Formula	System	Theory	Remark	ε(+1/-1) − E<sub>VBM</sub>, a-HfO<sub>2</sub> [eV]
Ta-on-Hf substitutional defect near the amorphous HfO<sub>2</sub>/amorphous SiO<sub>2</sub> heterointerface	at a depth of 0.1 Å in amorphous HfO<sub>2</sub> from interface 2, 7-fold coordinated by O	HISS	one site in one model; includes a wider rearrangement of the stack; the same calculation in HSE06 missed its lab check	4.82